- Rb2SnH5F (I4mm), +2.25% [100] uniaxial strain, lateral dimensions fixed: DFT-HSE06 computed smallest valence-to-conduction band gap at the same k-point 3.212 eV, median ħω of optical transitions 8.896 eV, E_strained − E_unstrained 0.431 meV per atom, σ_uniaxial (tensile > 0) 0.499 GPa
- Cs2LiRhF6 (P-3m1), under uniaxial strain of -2% in the [11-20] direction: DD-r2SCANH computed smallest valence-to-conduction band gap at the same k-point 7.800 eV
- BeHgMgS3 (Imm2): DFT-PBEsol computed smallest valence-to-conduction band gap at the same k-point 1.528 eV
- Rb2ScSbTe4 (P2/m): DD-r2SCANH computed smallest valence-to-conduction band gap at the same k-point 1.776 eV